compound, case, method, remark, energy of mixing from GaS and GaSe as such sheets [meV/atom]
Ga4Se3S, 2D sheet, GGA-PBEsol, doubtful: the cell and its end members may not have kept one structure, 2.847